First-principles data

α-PbO2-type magnesium hydride, started as Pca21 / PET-OMat-S (machine-learned potential) / total energy with respect to the rutile-type structure: 2.12 meV/atom